Simulation summary

- tetragonal P42/nmc Hf$_{0.5}$Zr$_{0.5}$O$_{2}$ with Sc and W substituting 6.25% and 3.12% of the cations, respectively, stress-free, one quasi-random Zr15Hf14Sc2WO64 cell: LDA (remark: not checked against measurements) mean optical permittivity 5.46
- t-phase Hf$_{0.5}$Zr$_{0.5}$O$_{2}$ (P42/nmc) with 6.25% Y (cation-site basis) and 1.56% compensating O vacancies (O-site basis), clamped to the polar phase's (111) plane at -1% biaxial strain, in its own lowest orientation, one quasi-random Hf15Zr15Y2O63 cell: LDA (remark: not checked against measurements) mean optical permittivity 5.34
- tetragonal (P42/nmc) HfO2 with Al on 6.25% of the cation sites and compensating vacancies on 1.56% of the O sites, with the dopants filling adjacent cation planes in turn, normal to the polar phase's c axis, stress-free, Hf30Al2O63 cell: HSE06 (remark: not checked against measurements; the tetragonal cell is distorted, and is tetragonal only on average) mean optical permittivity 4.33
- magnesium and tungsten co-doped ZrO$_{2}$, monoclinic P21/c polymorph, 3.12% and 3.12% of cation sites respectively, stress-free, one quasi-random Zr30MgWO64 cell: r2SCAN+rVV10 (remark: not checked against measurements) mean optical permittivity 4.92
- polar orthorhombic (Pca21) ZrO2 with Nd on 6.25% of the cation sites and compensating vacancies on 1.56% of the O sites, stress-free, one quasi-random Zr30Nd2O63 cell: PBEsol (remark: not checked against measurements) mean optical permittivity 5.45
- O-deficient, La-doped monoclinic Hf$_{0.5}$Zr$_{0.5}$O$_{2}$ (P21/c), 6.25% of cation sites holding La and 1.56% of O sites empty for charge neutrality, stress-free, one quasi-random Hf15Zr15La2O63 cell: HSE06 (remark: not checked against measurements) mean optical permittivity 4.36
- t-phase HfO$_{2}$ (P42/nmc) with 9.38% Be (cation-site basis) and 4.69% compensating O vacancies (O-site basis), stress-free, one quasi-random Hf29Be3O61 cell: LDA (remark: not checked against measurements; the tetragonal cell is distorted, and is tetragonal only on average) mean optical permittivity 4.86
- tetragonal (P42/nmc) Hf0.5Zr0.5O2 with La on 12.5% of the cation sites and Ta on 12.5% of the cation sites, stress-free, one quasi-random Hf12Zr12La4Ta4O64 cell: r²SCAN (remark: not checked against measurements; the tetragonal cell is distorted, and is tetragonal only on average) mean optical permittivity 4.85